First-principles data

Q: What does r²SCAN give for ZrS2 (zirconium disulphide) (space group P2_1/c, No. 14)?
A: The energy per atom referenced to the P42/nmc structure is -175.8 meV atom⁻¹.

Q: What does PBEsol give for GeS2 (germanium disulphide) (space group Pa-3, No. 205) (remark: doubtful: it includes the strain energy of another functional's geometry)?
A: The energy per atom referenced to the P42/nmc structure is 284.1 meV atom⁻¹.